DFT results

Within r2SCAN+rVV10, Sr6NiPt (P312) is found to have an E_mix (ref. Sr3Pt and Sr3Ni, both P6322) of 0.441 meV/atom.